Calculated properties

| Crystal | Functional | Energy of mixing from Pt and Pd in the Fm-3m structure [meV/atom] |
|---|---|---|
| L10 PdPt | WC | -31.27 |